First-principles data

At the M08-HX level, neutral tin on the sulfur site (site 8 of 8) in trigonal Hf2TiSnS8 in P3m1 (supercell of 36 atoms) (remark: doubtful: the moment doesn't fit the electron count, so bands are partly filled on this k-mesh) shows a theoretical widest band gap in the vicinity of the Fermi level of 1.522 eV, a theoretical E_LUMO − E_HOMO of 0.000 eV, a total spin magnetic moment of the cell of 1 Bohr magnetons and a maximum site-projected spin moment of 0.122 Bohr magnetons.
According to HSEsol, Ru5PtAg4Cu4 in P-1 has an average DOS within approximately ±0.4 eV of the Fermi level of 0.617 states/eV per atom.
According to DFT-r2SCAN, tetragonal TaNi(001) in P4/nmm (5.8 Å thick layer) has a work function of 4.57 eV.
At the DFT-HSE06 level, orthorhombic Co4PdNi in Amm2 shows an average DOS within approximately ±0.2 eV of the Fermi level of 0.357 states/eV per atom, a spin polarization around the Fermi energy of -41.14 % and a maximum site-projected spin moment of 2.199 Bohr magnetons.
At the DFT-HSE06 level, tetragonal Ra2GeO4(001) in I4/mmm (6.7 Å thick layer) shows a mean nearest-neighbour distance of 2.161 Å, a slab thickness between the outermost nuclei of 3.836 Å and a shortest interatomic contact of 1.831 Å.
At the DFT-PBEsol level, aluminum replacing silicon in tetragonal La3Pd2Si2N3 in I4/mmm (substituted fraction x = 1/10) shows an average DOS within approximately ±0.4 eV of the Fermi level of 0.333 states/eV per atom.
According to DFT-PBEsol, orthorhombic SrFe2ZrO6(010) in Pmn2_1 (11.0 Å thick layer) (remark: not the ground state) has a work function of 3.94 eV.
According to DFT-r2SCAN, the (001) surface of ZrCuGe in P4/nmm (20.0 Å film) has a work function of 3.03 eV.
According to rVV10, neutral sulfur on the selenium site (site 1 of 9) in rhombohedral Ta4MoSSe9 in R3m (supercell of 45 atoms) has an average DOS within approximately ±0.4 eV of the Fermi level of 0.571 states/eV per atom.
At the DFT-HSE06 level, the (10-11) surface of HfCu2 in P6/mmm (6.7 Å film) (remark: doubtful: it includes the strain energy of another functional's geometry) shows a surface energy σ of 1.71 J m⁻².
According to SevenNet-l3i5+D3(BJ) (machine-learned potential), a neutral sulfur vacancy (site 2 of 2) in a sheet of ZrS2Br2 (supercell size: 30 atoms, reference: pure elements) has a ΔE_f of 0.61 eV.
According to r2SCAN+SOC, YSc6Se8 in I4/mmm has an average DOS within approximately ±0.4 eV of the Fermi level of 0.526 states/eV per atom.
At the HSE06+BSE level, rhombohedral BaSb2AlGaO7 in R3 shows a lowest direct exciton binding energy of 0.822 eV, an energy of the first bright exciton of 3.790 eV and a RI at 589 nm (incl. excitons) of 2.026.
At the DFT-HSE06 level, monoclinic Ba8ZnGa2(110) in C2/m (16.4 Å thick layer) shows a theoretical E_g of 0.00 eV.
At the DFT-PBEsol level, RbMg4As3 in P4/mmm shows a mean atomic volume of 25.7 Å³/atom.
According to DFT-HSE06, Si substituting for Al in La6Al2NO in Fm-3m (1 in 8) has an average DOS within approximately ±0.4 eV of the Fermi level of 0.396 states/eV per atom.